DFT results

According to PBEsol, a neutral Ti-on-Pd antisite in Ti3Ir2Pd (P4/mmm) (24-atom cell, from the pure elements) has a formation energy E_f of 1.41 eV.

At the r2SCAN-L level, a neutral vacant Ga site in Al₃GaPd₄ (R3, No. 146) (32-atom supercell, elemental reference states) (remark: doubtful: it includes the strain energy of another functional's geometry) shows a formation energy E_f of 1.86 eV.

At the vdW-DF-C09 level, a neutral Pd-on-Pt antisite in La₄Pd₃Pt (Pmm2, No. 25) (32-atom supercell, elemental reference states) (remark: doubtful: it includes the strain energy of another functional's geometry) shows a formation energy E_f of 0.66 eV.

At the HSE06 level, a neutral Pd-on-Zn antisite (site 1 of 5) in Ca₂PdZn₇ (P4̄m2, No. 115) (30-atom supercell, elemental reference states) (remark: doubtful: it includes the strain energy of another functional's geometry) shows a formation energy E_f of -1.01 eV.

At the PBEsol level, the neutral S self-interstitial in HgSTeZn (I2₁2₁2₁, No. 24) (32-atom supercell, elemental reference states) shows a formation energy E_f of 1.07 eV.

According to r²SCAN, a neutral Mn vacancy (next to 10 Mn and 2 Si) in Mn5Si (P-62m) (36-atom cell, Mn-rich) (remark: doubtful: the reference from which the result counts may be unsound) has a formation energy E_f of 1.81 eV.

At the PBEsol level, a neutral C vacancy (site 1 of 3) in ZrTi7C4 (Pm) (36-atom cell, from the pure elements) shows a formation energy E_f of 2.84 eV.

At the r2SCAN+D4 level, a neutral vacant Zn site in Cd₃Se₄Zn (Amm2, No. 38) (32-atom supercell, elemental reference states) shows a formation energy E_f of 3.76 eV.

At the r²SCAN level, a neutral Se-on-S antisite (site 1 of 6) in Cd₄S₆SeZn₃ (R3m, No. 160) (42-atom supercell, elemental reference states) shows a formation energy E_f of 0.26 eV.

At the MACE-MPA-0 (machine-learned potential) level, a neutral Ge-on-Ga antisite (site 3 of 3) in Ba₂Ga₄Ge₃Zn (P4̄m2, No. 115) (30-atom supercell, elemental reference states) shows a formation energy E_f of 0.24 eV.

According to rev-vdW-DF2, a neutral In-on-Ir antisite in IrInO4 (P2/c) (24-atom cell, from the pure elements) (remark: doubtful: it includes the strain energy of another functional's geometry) has a formation energy E_f of -1.10 eV.

According to r²SCAN, a neutral Te-on-Y antisite (site 2 of 2) in S₂Te₃Y₆Zn (C2/m, No. 12) (36-atom supercell, elemental reference states) has a formation energy E_f of 1.67 eV.